First-principles data

formula; case; functional; remark; isotropic component of the boron-11 hyperfine interaction [MHz]; axial part b of the boron-11 hyperfine tensor (where A∥ = a + 2b) [MHz]
c-BN; chromium replacing boron, charge +1, spin 1, about Td symmetry, nucleus: B with 4 N at 1.55 to 1.57 Å, 4.44 Å from the atom with the most spin, mean of 12 alike; r2SCAN on HSE06 geometries; in a test radical the isotropic part was over 25% off the all-electron value; 0.18; 0.28